Simulation summary

The (100) surface of GaTi8N4 (I4/m) was studied in r2SCAN meta-GGA, where its E_vac − EF equals 3.73 eV.